Calculated properties

formula & space group & functional & result \\
\hline
CaCuGa$_2$Pt & I-4m2 & DFT-r2SCAN & electrons per atom (filled shells, Ga 4p) 2.6; band centre from the Fermi level (filled shells, Ga 4p) -3.00 eV \\
O$_8$Si$_2$Sr$_3$V & P-3m1 & r2SCAN+U & nearest neighbours (Si–O) 1.59 Å; nearest neighbours (V–O) 2.12 Å; nearest neighbours (Sr–O) 2.31 Å \\
As$_2$CuPd$_4$ & P4/mmm & DFT-r2SCAN & permittivity at 633 nm (ε1) -4.6; permittivity at 633 nm (ε2) 15 \\
MgMn2Te4 & Fd-3m & r2SCAN+rVV10 & field gradient's asymmetry (Te) 0.00 \\